First-principles data

gas-phase reaction GaCl(OiPr)2 → Ga(OiPr)2 + Cl by r2SCAN-D4//PBE0-D3(BJ) (remark: not checked against measurements) → bond dissociation enthalpy at 298 K 412.8 kJ/mol
gas-phase reaction WCl6 + NH3 → WCl5(NH2) + HCl by PBE0-D3(BJ) (remark: not checked against measurements; the barrier from the reactants' complex may be much higher) → activation enthalpy at 298 K (one step, from separated reactants) 68.2 kJ/mol, activation entropy at 298 K and 1 bar (one step, from separated reactants) -137 J/(mol K)
S-doped anatase TiO2 (1 S replacing O per 8 f.u.), stress-free, space group P1, the ideal anatase cell's axes a ≤ b by DFT (PBEsol) (remark: not checked against measurements; functionals give different space groups; includes local shifts around the defects) → mean polar displacement of Ti along a 0.075 Å, mean polar displacement of Ti along b 0.020 Å, mean polar displacement of Ti along c 0.001 Å
PCl3 adsorbed on bare Co(0001), coverage 1.19 per nm², intact by rev-vdW-DF2 (remark: the same calculation in r2SCAN+rVV10 missed its lab check; at best metastable, as a reacted form is lower in r2SCAN+rVV10) → adsorption energy (negative if bound) -1.64 eV
CF3CHO(a) → CF3CO(a) + H(a) on the Rh(111) facet by rev-vdW-DF2 → C-H distance in the transition state (breaking bond) 1.38 Å, magnitude of the transition state's imaginary frequency (rigid slab) 125 cm-1, net Bader charge on the adsorbate in the transition state -0.53 e, zero-point correction to the forward barrier -0.13 eV
electron-attachment-induced fragmentation of vapor-phase ZrCl3Br into ZrCl2Br⁻ and neutral Cl by ωB97M-V//ωB97X-D3(BJ) (remark: not checked against measurements; a ground state's spin is unsure; spin-contaminated) → thermochemical threshold energy at 0 K 3.39 eV
Heusler Ag2InLi by DFT (PBEsol) (remark: not checked against measurements) → Fermi surface area summed over both spins 32.8 Å⁻², mean Fermi velocity 13.0 ×10⁵ m/s, density of states at the Fermi level 0.274 states/(eV atom)
amorphous SiO2 surface with 4.1 OH groups per nm², band of the symmetric C-H stretch of CH3 bonded to Si (2 modes per cell) at the reacting site after the step O-H* + SiMe3(NMe2) → O-SiMe2(NMe2)* + CH4, 1.5 nm² cell by DFT (PBEsol) (remark: one small patch, and a learned potential made the glass; the product may have lower forms) → mean length of the stretching bonds 1.104 Å
copper (Cu) (space group Fm-3m), interstitial C paired with Ta substituting for Cu, 108-site supercell, 4.10 Å apart, sharing 1 host neighbour, C beside 6 Cu by RPBE on rescaled r2SCAN geometries (remark: not checked against measurements) → binding energy (positive if they attract) 0.020 eV
gaseous Sn(OH)(acac)⁺, doublet, cation of: (acetylacetonato)(hydroxo)tin by ωB97X-D3(BJ) → Hirshfeld charge on the Sn atom 0.65 e, Hirshfeld charge on the hydroxo ligand -0.23 e, Hirshfeld charge on the acetylacetonato ligand 0.58 e, Hirshfeld spin population on the Sn atom 0.01, Hirshfeld spin population on the hydroxo ligand 0.03, Hirshfeld spin population on the acetylacetonato ligand 0.96
Σ9 (114)[1-10] symmetric tilt bicrystal of bcc W with interstitial P at the grain boundary, one P atom per 0.21 nm² of boundary, pulled along its normal at 0 K with the lateral lattice held, 34-site bicrystal 4.5 Å across at its narrowest with boundaries 13 Å apart, strain counted from the clean bicrystal's length, tension positive by r2SCAN meta-GGA → normal stress (at 14.25% strain) 28.9 GPa
NH2/H-terminated GaN(10-10), with one NH2 per surface Ga and one H per surface N, reaction N-H* + Hf(NMe2)4 → N-Hf(NMe2)3* + HNMe2 (first ligand exchange), 0.99 nm² cell by RPBE//r2SCAN+rVV10 (remark: not checked against measurements) → adsorption energy before reaction (negative if bound) 1.16 eV, reaction energy (from the separated reactants to the separated products) 0.64 eV, reaction energy (from the separated reactants to the separated products, at the best site found) 0.51 eV, reaction energy (from the separated reactants to the adsorbed products, before desorption) 1.77 eV, desorption energy of the gaseous product -1.14 eV
Br⁻ formation from gaseous CFBr2I by electron-induced ion-pair dissociation, leaving CFBrI⁺ by B2GP-PLYP-D3(BJ)//ωB97X-D3(BJ) (remark: not checked against measurements) → thermochemical threshold energy at 0 K 6.98 eV
wurtzite BeO doped with 41.7% Zn on the cation sites, stress-free, one quasi-random Be28Zn20O48 cell, single domain by HSE06 hybrid DFT (remark: not checked against measurements) → piezoelectric constant e33 0.85 C/m², piezoelectric constant e31 0.12 C/m², piezoelectric constant e15 0.09 C/m², piezoelectric constant e31,f of a clamped film -0.15 C/m²
Si dangling bond (three C back bonds) near the interface of SiO2 with the polar faces of 4H-SiC, 0.8 Å into the 4H-SiC from interface 1, the Si face, (0001), of 4H-SiC against SiO2, total charge +1, reaction: Si-H → bare Si + H in a nearby bond by HSE06 hybrid DFT (remark: one path at one site in one model; a route with other bond changes is lower; an end point may not be fully relaxed; this method missed its lab check) → reverse barrier 0.05 eV
diamond cubic Si (space group Fd-3m), Sb on Si's site next to interstitial C, charge 0, spin 1/2, about Cs symmetry, nucleus: Si with 1 C at 1.80 Å and 3 Si at 2.33 to 2.41 Å, 3.08 Å from the atom with the most spin by HSE06 hybrid DFT (remark: the isotropic part lacks core polarization) → isotropic ²⁹Si hyperfine coupling a -58.2 MHz, axial ²⁹Si hyperfine coupling b (A∥ = a + 2b) -1.52 MHz